Calculated properties

## Sc₃FeO (Pm3̄m), -1.5% biaxial (111) strain at constant perpendicular cell length
PET-OMat-S (machine-learned potential) results
strain energy Es: 5.975 meV atom⁻¹
mean in-plane stress σ∥ (positive = tensile): -3.685 GPa

## ZrFeRhGa (F4̄3m), -0.75% biaxial strain parallel to (001)
HSE06 results
strain energy Es: 1.830 meV atom⁻¹
mean in-plane stress σ∥ (positive = tensile): -2.717 GPa

## Ba4As2HBr (R-3m), -1.5% biaxial strain in the (0001) plane
r2SCAN+D4 results
strain energy Es: 2.335 meV atom⁻¹
mean in-plane stress σ∥ (positive = tensile): -0.720 GPa

## In₃AlO₆ (P6̄m2), uniaxial [112̄0] strain of +0.8%
r2SCAN results
strain energy Es: 0.328 meV atom⁻¹
uniaxial stress (tension positive): 1.238 GPa

## SnSi7 (R3m), -2% biaxial strain in the (0001) plane
r2SCAN results
strain energy Es: 10.86 meV atom⁻¹
mean in-plane stress σ∥ (positive = tensile): -3.917 GPa

## RuGa2 (Fddd), +2.25% biaxial strain in the (001) plane
WC results
strain energy Es: 12.21 meV atom⁻¹
mean in-plane stress σ∥ (positive = tensile): 5.912 GPa

## CaMg₂H₆ (P4/mmm), +2.4% biaxial strain parallel to (110)
PET-MAD-S 1.6 (machine-learned potential) results
strain energy Es: 4.336 meV atom⁻¹
mean in-plane stress σ∥ (positive = tensile): 2.380 GPa

## zinc-blende SiGe, uniaxial [001] strain of +3.6%
MS2 results
strain energy Es: 10.59 meV atom⁻¹
uniaxial stress (tension positive): 4.484 GPa

## PbB₂SnO₆ (R3̄), uniaxial [0001] strain of +1%
r2SCAN results
strain energy Es: 0.284 meV atom⁻¹
uniaxial stress (tension positive): 0.758 GPa

## MgZnTe₂ (P4̄m2), +1.5% biaxial (100) strain at constant perpendicular cell length
LDA results
strain energy Es: 4.012 meV atom⁻¹
mean in-plane stress σ∥ (positive = tensile): 1.544 GPa

## Bi₂O₂Se (I4/mmm), shear strain of +3.6% between the [100] and [001] directions
SCAN results
strain energy Es: 0.793 meV atom⁻¹
shear stress: 0.416 GPa

## MgAg₂SnS₄ (P4̄2m), -3% biaxial (001) strain at constant perpendicular cell length
PET-OMat-S (machine-learned potential) results
strain energy Es: 15.94 meV atom⁻¹
mean in-plane stress σ∥ (positive = tensile): -3.724 GPa

## NiCu₂In₄ (R3̄m), +2% biaxial strain parallel to (0001)
r2SCAN results
remark: doubtful
strain energy Es: 4.308 meV atom⁻¹

## TiSi₂C₃ (P6₃mc), uniaxial [0001] strain of +2%
PET-MAD-S 1.6 (machine-learned potential) results
strain energy Es: 5.332 meV atom⁻¹
uniaxial stress (tension positive): 7.754 GPa

## Sr8RuIr3 (Pm-3m), +2% uniaxial strain along [111]
SevenNet-0 (machine-learned potential) results
strain energy Es: 0.587 meV atom⁻¹
uniaxial stress (tension positive): 0.281 GPa

## AgCuMgSnTe₄ (I4̄), uniaxial [001] strain of -2%
r2SCAN+D3(BJ)-ATM results
strain energy Es: 1.081 meV atom⁻¹
uniaxial stress (tension positive): -0.539 GPa

## MgCdZn₂S₄ (I4̄2m), uniaxial [110] strain of -1.5%
rMS-RPBEl results
strain energy Es: 1.278 meV atom⁻¹
uniaxial stress (tension positive): -1.160 GPa

## alpha-GeTe (R3m), +0.5% biaxial strain in the (0001) plane
PBEsol results
strain energy Es: 0.406 meV atom⁻¹
mean in-plane stress σ∥ (positive = tensile): 0.495 GPa

## InGaSe2Te (Cm), -1.5% biaxial strain in the (001) plane
r2SCAN+D3(BJ) results
strain energy Es: 4.480 meV atom⁻¹
mean in-plane stress σ∥ (positive = tensile): -1.757 GPa

## 1T-PtS₂ (P3̄m1), +3% biaxial (101̄0) strain at constant perpendicular cell length
LDA results
strain energy Es: 15.21 meV atom⁻¹
mean in-plane stress σ∥ (positive = tensile): 4.696 GPa

## SrTiO₃ (R3̄), -1.5% biaxial strain parallel to (101̄0)
vdW-DF-cx results
strain energy Es: 3.844 meV atom⁻¹
mean in-plane stress σ∥ (positive = tensile): -3.143 GPa

## AlSiCN (P3m1), +3% biaxial strain in the (11-20) plane
PBEsol+D3(BJ) results
strain energy Es: 26.89 meV atom⁻¹
mean in-plane stress σ∥ (positive = tensile): 13.40 GPa

## GeSi₃ (P3m1), +2.4% biaxial (0001) strain at constant perpendicular cell length
PET-OMAD-S (machine-learned potential) results
strain energy Es: 14.60 meV atom⁻¹
mean in-plane stress σ∥ (positive = tensile): 4.482 GPa

## 2H-WTe₂, +2.4% biaxial strain parallel to (0001)
rVV10 results
strain energy Es: 12.77 meV atom⁻¹
mean in-plane stress σ∥ (positive = tensile): 3.108 GPa